Simulation summary

According to DFT (r2SCAN), an O atom (bonded to 2 Ga and 2 Zn; to 3 Ga and 1 Zn without the defect; 1.83 Å from the defect) at an O vacancy (charge +2; the missing O was bonded to 2 Ga and 1 Zn; nearest metals Zn at 1.6 Å, Ga at 2.3 Å, Ga at 2.3 Å, Ga at 2.6 Å and Ga at 3.2 Å) in InGaZnO4 in the amorphous phase (remark: such values missed their lab check; a learned potential made the glass) has a ¹⁷O quadrupolar coupling constant C_Q of -1.02 MHz and a quadrupole asymmetry parameter η of 0.88.